Computed values

crystal, system, method, remark, result
a-InGaO (In:Ga = 3:1), "O atom (bonded to 1 In and 2 Ga at 1.87 to 2.35 Å), non-defective cell, melt-quench realization 1", LAK on r²SCAN geometries, such values missed their lab check; a learned potential made the glass, quadrupole coupling C_Q of ¹⁷O 4.24 MHz
"La,Ce-codoped polar orthorhombic (Pca2_1) Hf0.5Zr0.5O2 with La on 6.25% and Ce on 3.12% of the cation sites and compensating vacancies on 1.56% of the O sites", "zero stress, single Zr15Hf14La2CeO63 SQS, single domain, axis 1 ∥ long axis, axis 3 ∥ P (fluorite reference)", HSE06 hybrid DFT, not checked against measurements, elastic constant C44 85 GPa; elastic constant C55 68 GPa; elastic constant C66 105 GPa
vapor-phase elimination of atomic F from CrF4 to give CrF3, -, ωB97M-V//ωB97X-D3(BJ), not checked against measurements, bond dissociation energy at 0 K 3.70 eV
metathesis reaction MoO2I2 + AlH(CH3)2 → MoH(O)2I + Al(CH3)2I in the gas phase, -, r²SCAN-D4//ωB97X-D3(BJ), not checked against measurements, reaction enthalpy at 298 K -20.1 kJ/mol